First-principles data

We ran PBE on LiVSi$_{2}$O$_{6}$ clinopyroxene (space group C2/c, no. 15) and found that its magnetic moment per atom is 0.00 μB/atom.
When Cr$_{2}$OF$_{5}$ (space group Fdd2, no. 43) is calculated with r2SCAN+rVV10, the average volume per atom is 12.6 Å^3/atom.
We ran r²SCAN on PtSbAs (space group P2$_{1}$3, no. 198) and found that its formation energy is -0.54 eV atom⁻¹.
Measurements on TiOsP (C22 (Fe2P type), P-62m) find a band gap of 0 eV (a metal, no gap). When TiOsP (space group Pnma) is calculated with r²SCAN, the theoretical energy gap is 0.00 eV.
We ran r²SCAN on alpha-Ga$_{4}$GeO$_{8}$ (space group C2/m, no. 12) and found that its formation energy is -2.02 eV atom⁻¹.
When Eu2I3Cl (space group Pmc21) is calculated with r2SCAN+rVV10, the formation energy is -2.09 eV atom⁻¹.
We ran HSE06 on Ag2PdO2 (space group Immm) and found that its formation energy is -0.21 eV atom⁻¹.
We ran r2SCAN with independent particles and HSE06's gap, at long wavelengths on CsTaB$_{2}$O$_{6}$ (space group Amm2, no. 38) (gap: HSE06, wavelength: 589, thickness: 500) and found that its n(0) (IPA) is 1.77 and its static birefringence Δn (IPA) is 0.036.